## amorphous InGaZnO4 with 6.9 OH per nm², C atom (in a molecule with no bond to the surface; bonded to 3 H and C; one of 2 alike) of intact adsorbed Ru(EtCp)2, coverage 0.86 per nm²
HSE06 ΔSCF on r²SCAN+rVV10 geometries results
remark: not checked against measurements; one small patch, and a learned potential made the glass; the surface is metastable, as it has a lower form
core-level C 1s binding-energy shift (relative to C bonded to 3 H and C in gaseous Ru(EtCp)2): -0.68 eV

## α-cristobalite SiO2(101) with 4.9 single silanols per nm², C atom (in C6H20InN3; bonded to 3 H and N; 1.5 Å above the adsorbate-free surface's top heavy atom; one of 5 alike) of reacted In(NMe2)3 (turned into C6H20InN3 (with H2 from the slab, on O)), coverage 0.61 per nm²
PBEsol ΔSCF on r²SCAN+rVV10 geometries results
remark: not checked against measurements; other products may be lower
core-level C 1s binding-energy shift (relative to C bonded to 3 H and N in gaseous In(NMe2)3): 1.06 eV

## bare monoclinic HfO2(-111), C atom (bonded to 2 H, O and C) of intact adsorbed EtOH, coverage 0.76 per nm²
PBEsol ΔSCF on r²SCAN+rVV10 geometries results
remark: not checked against measurements
core-level C 1s binding-energy shift (relative to C bonded to 2 H, O and C in gaseous EtOH): -0.52 eV

## hydroxylated α-Al2O3(0001) termination with 15.3 μ-OH/nm², C atom (bonded to 3 H and N; one of 8 alike) of intact adsorbed Zr(NMe2)4, 0.73 nm⁻² coverage
r²SCAN ΔSCF on r²SCAN+rVV10 geometries results
remark: not checked against measurements
ΔBE(C 1s) relative to C bound to 3 H and N in Zr(NMe2)4(g): -1.13 eV
initial-state ΔBE of C 1s (reference: C bonded to 3 H and N in Zr(NMe2)4 vapor): -0.24 eV
final-state (screening) part of the C 1s shift (relative to C bonded to 3 H and N in gaseous Zr(NMe2)4): -0.89 eV

## clean (110) surface of RuAl, C atom (in CH3Si; bonded to 3 H and Si) of reacted SiMeCl3 (split into CH3Si (on Al and Ru) and 3 × Cl (on Al and Ru)), 1.00 nm⁻² coverage
r²SCAN ΔSCF on r²SCAN+rVV10 geometries results
remark: not checked against measurements; other products may be lower
core-level C 1s binding-energy shift (relative to C bonded to 3 H and Si in gaseous SiMeCl3, after adding the adsorbate-free surface's work function): -1.86 eV
initial-state part of the C 1s shift (relative to C bonded to 3 H and Si in gaseous SiMeCl3, after adding the adsorbate-free surface's work function): 0.30 eV
final-state (screening) part of the C 1s shift (relative to C bonded to 3 H and Si in gaseous SiMeCl3, after adding the adsorbate-free surface's work function): -2.16 eV

## bare Si(100), with buckled dimers (p(2×2)), C atom (bonded to 2 H, C and Al; C-C 1.52 Å, C-Al 2.03 Å) of intact adsorbed AlEt3, coverage 0.85 per nm²
HSE06 ΔSCF on r²SCAN+rVV10 geometries results
remark: not checked against measurements; at best metastable, as a reacted form is lower
XPS chemical shift of C 1s with respect to C bound to 2 H, C and Al in gaseous triethylaluminium: -1.35 eV

## β-Si3N4(0001) (6.0 NH2/nm², 6.0 NH/nm²), C atom (in C9H21O3Ti; bonded to H, O and 2 C; one of 3 alike) of the adsorbed product of the step N-H* + Ti(OiPr)4 → N-Ti(OiPr)3* + iPrOH, 0.67 nm⁻² coverage
r²SCAN ΔSCF on r²SCAN+rVV10 geometries results
remark: not checked against measurements; the product may have lower forms
core-level C 1s binding-energy shift (relative to C bonded to H, O and 2 C in gaseous Ti(OiPr)4): -1.11 eV
initial-state part of the C 1s shift (relative to C bonded to H, O and 2 C in gaseous Ti(OiPr)4): -0.28 eV
final-state (screening) part of the C 1s shift (relative to C bonded to H, O and 2 C in gaseous Ti(OiPr)4): -0.83 eV

## pristine C54 TiSi2(001), C atom (bonded to 2 C and F, and to Si of the surface) of intact adsorbed hexafluorobutadiene, 0.64 nm⁻² coverage
PBEsol ΔSCF on r²SCAN+rVV10 geometries results
remark: not checked against measurements; the thin slab distorts; the surface is metastable, as it has a lower form; at best metastable, as a reacted form is lower
core-level C 1s binding-energy shift (relative to C bonded to 2 C and F in gaseous C4F6, after adding the adsorbate-free surface's work function): -4.17 eV